DFT results

[SCAN+rVV10] Ca2MgS3 (space group P-3m1): CBM effective mass = 0.45 m_e
[GGA-PBEsol] Ca3LaFe4C4 (space group I4mm), -1.5% biaxial strain in the (100) plane (remark: without LO-TO splitting): highest phonon wavenumber at q = 0 (without LO–TO splitting) = 631 cm-1
[GGA-PBEsol] LaBiO2Br2 (space group P4mm): direction-averaged n(0) = 2.462, double refraction (n_e − n_o) = -0.192
[GGA-PBEsol] SrCoF6 (space group R-3m), +0.75% strain applied along the [1-100] axis (remark: doubtful): volume = 12.1 Å^3/atom
[MACE-MPA-0+D3(BJ) (machine-learned potential)] BaPbI (space group R-3m), +2% strain applied along the [11-20] axis: volume = 42.7 Å^3/atom
[rev-vdW-DF2] PdS2Cl2 (space group C2/m) (remark: doubtful): highest zone-center phonon frequency of the computed cell = 439.0 cm-1
[HSE] CsK2Nb3O9 (space group P3m1): computed band gap = 3.95 eV
[optB88-vdW] CaSnS2 (space group P4/mmm): volume = 24.0 Å^3/atom
[r²SCAN] Pb4S2SeTe (space group I-42m) (remark: without LO-TO splitting): highest phonon wavenumber at q = 0 (without LO–TO splitting) = 188 cm-1
[r²SCAN] Ti2PtPd (space group Cmmm): mean density of states in a window of roughly ±0.2 eV centred on E_F = 1.077 states/eV per atom, ⟨v_F⟩ = 3.797 10⁵ m/s
[evGW@r²SCAN] HgZn2SSe2 (space group Imm2): computed band gap = 1.52 eV
[HISS] Ti6IrBi (space group Pm-3), (001) in-plane biaxial strain of +0.5%: volume = 16.8 Å^3/atom
[HSE] Pb2Zn3S3Se2 (space group R3m), at the lattice parameters of Hg2Zn3S3Se2: computed band gap = 1.19 eV
[LDA] Ga3N2P (space group I-4m2) (remark: without LO-TO splitting): highest phonon wavenumber at q = 0 (without LO–TO splitting) = 599 cm-1
[rev-vdW-DF2] ZrS2 (space group R-3m): lowest optical-branch frequency at the BZ center (negative for an imaginary mode) = 150.3 cm-1
[SevenNet-0 (machine-learned potential)] La2Ru3Pt (space group R-3m) (remark: without LO-TO splitting): highest phonon wavenumber at q = 0 (without LO–TO splitting) = 209 cm-1
[r²SCAN] chalcopyrite AgGaS2: E_form = -0.65 eV/atom; vs experiment: formation enthalpy = -302.8 kJ/mol (298 K, EMF)
[M08-HX] GaAl2P2As (space group I-4m2), +4.5% strain applied along the [110] axis: computed band gap = 3.96 eV
[HSE12s] BeCd3Se2Te2 (space group Pmm2), at the lattice parameters of BeHg3Se2Te2: computed minimum direct band gap = 1.529 eV
[rev-vdW-DF2] Ti6GaN (space group R-3) (remark: doubtful: it includes the strain energy of another functional's geometry): E_form = -0.65 eV/atom
[HSE] Nb3Cu2 (space group I4/mmm) (remark: doubtful: it includes the strain energy of another functional's geometry): E_form = 0.04 eV/atom
[PET-OMat-S (machine-learned potential)] BaCu2GeS3Se (space group P1), (100) in-plane biaxial strain of -1% (remark: doubtful: this method may have relaxed the cell to another structure than the given one): avg. in-plane stress (+ = tension) = -0.447 GPa
[r²SCAN+SOC] HfMoC2 (space group P63/mmc): E_form = -0.69 eV/atom
[HISS] SrPtSn3 (space group Fmm2): mean density of states in a window of roughly ±0.4 eV centred on E_F = 0.266 states/eV per atom